DFT results

1. monoclinic Bi9In2Cd7La2 (space group Cm, No. 8): r2SCAN net spin moment 0.00 μB/atom
2. orthorhombic IrBa5Ge2 (space group Fmmm, No. 69): r2SCAN net spin moment 0.00 μB/atom
3. LaZr4Zn8 (space group P6/mmm): r2SCAN net spin moment 0.00 μB/atom
4. SrGaSnH (space group P3m1): r2SCANh net spin moment 0.00 μB/atom
5. diamond-cubic Ge (space group Fd-3m): r2SCAN+rVV10 net spin moment 0.00 μB/atom
6. NaIrSe2 (space group Fd-3m): r2SCAN net spin moment 0.00 μB/atom
7. cubic Rh3Ru4Sc8 (space group Pm-3m, No. 221): PBE net spin moment 0.00 μB/atom
8. rhombohedral Al3O3N (space group R-3m, No. 166): PBE net spin moment 0.00 μB/atom
9. hexagonal Pt3Rh6Ca2B6 (space group P6/mmm, No. 191): r2SCAN net spin moment 0.00 μB/atom
10. triclinic P4N2H4S5 (space group P1, No. 1): r2SCAN+D4 net spin moment 0.00 μB/atom
11. ThOs2Ge2 (space group P4/nmm): r2SCAN net spin moment 0.00 μB/atom
12. cubic YbCeCsF6 (space group F-43m, No. 216): r2SCAN+U net spin moment 0.11 μB/atom